We ran r2SCAN on a neutral Cr vacancy in ZnNiCr4S8 [F-43m] (Cr-rich) and found that its formation energy is 4.90 eV.
We ran r2SCAN+rVV10 with HSE06 band edges on a S substitutional on O (S_{O}) in C6H6N4O3Pb [P-1] (2i Wyckoff site with reduced coordinates (0.19, 0.34, 0.51)) (remark: further charges may be stable) and found that its transition level above valence band (+1/0) is 0.71 eV and its transition level below conduction band (+1/0) is 2.89 eV.
We ran r2SCAN on a neutral Mn vacancy (V_{Mn}) in L21 Ni2MnAl (Mn-rich growth conditions) (remark: ends as Ni on Mn's site beside a vacancy of Ni) and found that its unrelaxed formation energy is 1.99 eV and its change of net moment is -3.8 μB.
We ran r2SCAN on the (10-11) Zr3Ti2Ga3 surface [P6_3/mcm] (outermost layer 2 Zr, subsurface TiGa) and found that its work function is 3.35 eV.